Simulation summary

Q: What does GGA-PBEsol give for hexagonal yttrium tin arsenide Y10Sn3As3 in P-62m?
A: The density of states within about 0.4 eV of the Fermi level is 0.734 states/eV per atom.

Task: estimate the GGA-PBEsol result for the (010) surface plane of monoclinic AlGa3SeTe5 in Cm (thickness t = 4.1 Å).
Answer: surface energy 0.28 J/m2

Q: What does HSE give for Pt substituting for Al (site 2 of 2) in CaAl2O4 in P21/m (6.25% Pt)?
A: The calculated gap between filled and empty levels is 2.739 eV, the net spin moment of the cell is 1 μB and the largest spin moment on one atom is 0.612 μB.

Task: estimate the DD-RSH-CAM result for a neutral Ti-on-Te antisite in Na2TiTeO6 in R-3 (40-atom cell).
Answer: calculated widest gap near the Fermi level 2.450 eV, calculated gap between filled and empty levels 1.548 eV and largest spin moment on one atom 0.303 μB

Q: What does rVV10 give for a substitutional Nb impurity at the vanadium site (Nb_{V}) in rhombohedral VTe2H in R3m (on 1 of 13 sublattice sites)?
A: The substitution energy is -0.78 eV.

Q: What does r²SCAN give for a substitutional Mg impurity at the Co site (Mg_{Co}) in D019 Co3W in P63/mmc (on 1 of 18 sublattice sites)?
A: The lattice constant a is 5.096 Å, the lattice constant c is 4.133 Å, the mean distance from the doped site to its 12 nearest neighbours is 2.593 Å and the change in volume per atom is 1.851 %.

Q: What does optPBE-vdW give for the (001) surface plane of orthorhombic intermetallic SrZnGa2 in Cmcm (thickness t = 10.1 Å) (remark: doubtful: it includes the strain energy of another functional's geometry)?
A: The surface energy is 0.87 J/m2.

Task: estimate the r²SCAN result for a substitutional Pb impurity at the Al site (Pb_{Al}) in langasite-type Ca3Al3Si2NbO14 (on 1 of 6 sublattice sites).
Answer: calculated gap between filled and empty levels 0.470 eV

Task: estimate the HSE result for the (110) surface of antifluorite Rb2O in Fm-3m (19.0 Å film).
Answer: calculated smallest direct gap 1.792 eV

Task: estimate the r²SCAN+D3(BJ)-ATM result for a substitutional Hf impurity at the Ga site (Hf_{Ga}) in rhombohedral gallium sulfide GaS in R-3m (on 1 of 14 sublattice sites).
Answer: substitution energy 0.77 eV

Q: What does r²SCAN give for monoclinic intermetallic Ni2AuAgSn4 in C2/m?
A: The density of states within about 0.4 eV of the Fermi level is 0.422 states/eV per atom, the shear modulus (Hill average) is 40.07 GPa, the Young's modulus (Hill average) is 106.1 GPa, the Poisson's ratio (Hill average) is 0.324, the longitudinal speed of sound in a polycrystal is 4.029 km/s and the transverse speed of sound in a polycrystal is 2.056 km/s.

Q: What does HSE12 give for orthorhombic B2NP in Pmc21?
A: The calculated band gap is 2.01 eV.